Calculated properties

Crystal & Space group & Functional & Result \\
\hline
SrS & Pm-3m & r2SCAN & rms displacement along one axis at 0 K (Sr) 0.050 Å; rms displacement along one axis at 0 K (S) 0.059 Å \\
BaMnAsF & P4/nmm & r2SCAN & rms displacement along one axis at 0 K (Ba) 0.038 Å; rms displacement along one axis at 0 K (Mn) 0.046 Å; rms displacement along one axis at 0 K (As) 0.043 Å; rms displacement along one axis at 0 K (F) 0.065 Å \\
Mg2Al3CrS8 & R-3m & r2SCAN & rms displacement along one axis at 0 K (Mg) 0.055 Å; rms displacement along one axis at 0 K (Al) 0.052 Å; rms displacement along one axis at 0 K (Cr) 0.042 Å; rms displacement along one axis at 0 K (S) 0.049 Å \\
rhombohedral perovskite CsGeCl3 & - & r²SCAN+rVV10 & rms displacement along one axis at 0 K (Cs) 0.058 Å; rms displacement along one axis at 0 K (Ge) 0.049 Å; rms displacement along one axis at 0 K (Cl) 0.075 Å \\
NbVO4 & P21/c & r²SCAN+U & rms displacement along one axis at 0 K (Nb) 0.033 Å; rms displacement along one axis at 0 K (V) 0.038 Å; rms displacement along one axis at 0 K (O) 0.054 Å \\
La6FeGe2S14 & P3 & r2SCAN & rms displacement along one axis at 0 K (La) 0.037 Å; rms displacement along one axis at 0 K (Fe) 0.052 Å; rms displacement along one axis at 0 K (Ge) 0.041 Å; rms displacement along one axis at 0 K (S) 0.053 Å \\
K4PtAs2 & R-3m & r²SCAN+rVV10 & rms displacement along one axis at 0 K (K) 0.070 Å; rms displacement along one axis at 0 K (Pt) 0.041 Å; rms displacement along one axis at 0 K (As) 0.054 Å \\
Cu2ZrTe2S & C2/m & r2SCAN & rms displacement along one axis at 0 K (Cu) 0.050 Å; rms displacement along one axis at 0 K (Zr) 0.039 Å; rms displacement along one axis at 0 K (Te) 0.038 Å; rms displacement along one axis at 0 K (S) 0.051 Å \\
RbO3 & P21/c & r2SCAN & rms displacement along one axis at 0 K (Rb) 0.055 Å; rms displacement along one axis at 0 K (O) 0.084 Å \\
Zr5CuSn3 & P63/mcm & r2SCAN & rms displacement along one axis at 0 K (Zr) 0.038 Å; rms displacement along one axis at 0 K (Cu) 0.052 Å; rms displacement along one axis at 0 K (Sn) 0.036 Å \\
Co4SnS8 & F-43m & r2SCAN & rms displacement along one axis at 0 K (Co) 0.038 Å; rms displacement along one axis at 0 K (Sn) 0.035 Å; rms displacement along one axis at 0 K (S) 0.047 Å \\
HfPdAs & P-62m & r2SCAN & rms displacement along one axis at 0 K (Hf) 0.034 Å; rms displacement along one axis at 0 K (Pd) 0.040 Å; rms displacement along one axis at 0 K (As) 0.039 Å \\